| formula | space group | functional | θ$_{D}$ from elastic constants [K] |
|---|---|---|---|
| Hf$_{3}$ZrN$_{4}$ | C2/m | PBEsol | 540.0 |
| Na$_{3}$Ag$_{2}$Cl$_{5}$ | C2/m | PBE | 205.1 |